DFT results

At the HSE level, Sc2BiS in R-3m shows a calculated band gap of 0.0 eV.

At the SCAN+rVV10 level, Sn substituting for Te in TlSe-type InGaTe2 in I4/mcm (1 in 16) (remark: doubtful: it includes the strain energy of another functional's geometry) shows a substitution energy of 1.4 eV.

According to AK13, iron substituting for aluminum in RuAl2 in Fddd (1 of 32 replaced) has a net spin moment of the cell of 4.927 μB and a largest spin moment on one atom of 3.295 μB.

According to r2SCAN+rVV10, neutral interstitial rubidium in Rb3NiF7 in P4/mbm (supercell of 44 atoms) has a net spin moment of the cell of 1 μB and a largest spin moment on one atom of 0.428 μB.

At the LDA level, a neutral germanium-on-platinum antisite (site 3 of 3) in Ca2Pt4NiGe3 in P-4m2 (30-site supercell, all Δμ = 0 relative to the elemental phases) (remark: doubtful: it includes the strain energy of another functional's geometry) shows a formation energy of 0.7 eV.

At the r²SCAN level, a neutral silicon vacancy in Ni7Si in Fm-3m (supercell of 32 atoms) shows a density of states within about 0.4 eV of the Fermi level of 0.990 states/eV per atom, a spin polarisation near the Fermi level of -61.50 % and a largest spin moment on one atom of 0.811 μB.

According to GGA-PBEsol, the (001) face of In2Se in Cmcm (d_slab = 6.0 Å) has a work function of 3.6 eV.

At the HSE level, a neutral potassium vacancy in CsKS in P4/nmm (supercell of 24 atoms) (remark: doubtful: the result may have an error that comes from the set-up or the analysis) shows a calculated widest gap near the Fermi level of 3.092 eV.

According to SevenNet-l3i5 (machine-learned potential), TiTa in P4/nmm has a volume of 18 Å³ per atom.

At the PET-MAD-S 1.6+D3(BJ) (machine-learned potential) level, Ga8Se3S5 in Cm shows a shear modulus (Hill average) of 20.28 GPa, a Young's modulus (Hill average) of 50.99 GPa, a highest zone-centre vibration of the computed cell of 360.0 cm⁻¹, an energy of mixing from GaSe and GaS in the P-6m2 structure of 6.658 meV/atom and a Poisson's ratio (Hill average) of 0.257.

According to HSE, Cd2GeSe4 in Fmm2 has a median energy of the optical transitions of 5.877 eV.

At the r²SCAN level, MgYAu2 in P63/mmc shows a volume of 21 Å³ per atom.